Formula; Space group; System; Theory; Nearest He–Ti separation [Å]; Nearest He–Si separation [Å]; d(He–V_Si) with the vacancy at the nearest ideal Si site [Å]
TiSi2; Cmcm; He bound to the Si vacancy, most favorable of the nonequivalent Si sites, He surrounded by 6 Ti and 6 Si atoms; DFT (r2SCAN); 2.58; 2.58; 0.55